First-principles data

An ordered monolayer of the phosphonic acid C12H24F3O3P (R-PO(OH)2 → RPO3H* + ½ H2, R = 12,12,12-trifluorododecyl) on bare Ag(111) (3.47 molecules per nm², 1 per cell) was studied in rev-vdW-DF2 (remark: this kind of calculation missed its lab check; such tilts were far too large), where its off-normal tilt of the molecular chains equals 51 °.
An ordered monolayer of the aminosilane C16H37NSi (O-H* + R-SiMe2(NMe2) → O-SiMe2R* + HNMe2, R = dodecyl) on Si(111), with one OH on each top Si atom (molecular coverage 2.61 nm⁻², 1 per periodic cell) was studied in rev-vdW-DF2 (remark: this kind of calculation missed its lab check; such tilts were far too large), where its off-normal tilt of the molecular chains equals 58 °.
Within rev-vdW-DF2, an ordered monolayer of the phosphonic acid C11H23O3P (R-PO(OH)2 → RPO3H* + ½ H2, R = undec-10-enyl) on bare (100)-oriented copper surface (molecular coverage 3.94 nm⁻², 1 per periodic cell) (remark: this kind of calculation missed its lab check; such tilts were far too large) is found to have an off-normal tilt of the molecular chains of 46 °.
Within rev-vdW-DF2, an ordered monolayer of the carboxylic acid C7H5F9O2 (R-COOH → RCOO* + ½ H2, R = 1H,1H,2H,2H-perfluorohexyl) on bare (0001)-oriented ruthenium surface (molecular coverage 2.65 nm⁻², 1 per periodic cell) (remark: this kind of calculation missed its lab check; such tilts were far too large) is found to have an off-normal tilt of the molecular chains of 57 °.
An ordered monolayer of the alcohol C12H26O (R-OH → RO* + H*, R = dodecyl, H* on a surface anion) on bare (100) surface of MgO (molecular coverage 3.79 nm⁻², 1 per periodic cell) was studied in rev-vdW-DF2 (remark: this kind of calculation missed its lab check; such tilts were far too large; protons moved, so the layer isn't quite the equation's product), where its off-normal tilt of the molecular chains equals 48 °.